SiH3(NiPr2) adsorbate on the (101) surface of α-cristobalite SiO2 with a single silanol coverage of 4.9 per nm², non-dissociative adsorption, θ = 0.61 nm⁻² by r2SCAN+rVV10 (remark: this method missed its lab check) -> adsorption energy (negative if bound) -0.80 eV